When the removal of one surface atom as Ru(g) on Ru(0001) slab, initially bare, with S surface coverage of 7.9 atoms per square nanometre (lateral cell area of 0.76 nm²) is calculated with r²SCAN+rVV10 (remark: not checked against measurements; an upper bound), the E_rem, lowest value among the sites found, any ligands sourced from the surface is 7.97 eV.
When the removal of one surface atom as SiCl2(g) on Si(111) bearing one Cl per top Si atom, following adsorption of 1.7 Cl per nm² (lateral cell area of 1.15 nm²) is calculated with rev-vdW-DF2//r²SCAN+rVV10 (remark: not checked against measurements; a rebuilt layer, which a real surface needn't reach; an upper bound), the E_rem, lowest value among the sites found, any ligands sourced from the surface is 1.48 eV.